formula	symmetry	method	room-temperature resistivity [μΩ-cm]
Al$_{2}$Ir$_{3}$Mg	Cmmm, No. 65	r2SCAN	1.9
Al$_{2}$ZnZr	P4/mmm, No. 123	r2SCAN	6.5